First-principles data

crystal & symmetry & theory & formation energy referenced to the Cm phases of HgZnSSe and HgZnSTe [meV atom⁻¹] \\
\hline
ordered Hg$_{0.5}$Zn$_{0.5}$S$_{0.5}$Te$_{0.25}$Se$_{0.25}$ & Cm & vdW-DF-C09 & 4.667 \\